Computed values

Zn₃Al₂S₅Se in R3 / TASK / absorption edge at α = 10 μm⁻¹: 4.963 eV / R at 589 nm: 13.58 % / refractive index at a wavelength of 589 nm: 2.167 / extinction coefficient at 589 nm: 0.000 / refractive index at a wavelength of 193 nm: 2.961 / extinction coefficient at 193 nm: 1.069
AuSbO₂ in C2/m / MGGAC / electron band mass: 0.79 mₑ
CsUAuTe₃ in Cmcm, +2.4% biaxial strain in the (010) plane / PBEsol / magnetization M: 0.33 μ_B/atom
Na₂InBO₄ in I-4 / SevenNet-l3i5 (machine-learned potential) / C44: 56.39 GPa / polycrystalline Poisson's ratio ν (Hill average): 0.332 / polycrystalline longitudinal sound velocity: 5.569 km s⁻¹ / isotropic aggregate VS: 2.796 km s⁻¹ / Debye temperature derived from elastic moduli: 404.2 K
CoSn2Si2 in C2/m / r2SCAN / heat of formation: 0.20 eV/atom
Al4Zr2C5 in R-3m, +0.75% biaxial strain in the (10-10) plane / r2SCAN / a-axis length: 3.338 Å / cell parameter along the c axis: 41.31 Å / calculated density: 4.356 g/cc / average nearest-neighbor distance ⟨dNN⟩: 2.094 Å / min. Zr–1NN distance: 2.359 Å / maximum first-shell bond length around zirconium: 2.396 Å
CrIr4 in I4/m / PBEsol+DMFT / largest paramagnetic-state d-shell local moment at long times: 0.703 μB / maximum instantaneous local moment of a d shell: 2.156 μB / ratio of the quasiparticle effective mass to the band mass: 1.294
ScPd₅As in P4/mmm / HSE06 / theoretical VBM–CBM gap: 0.00 eV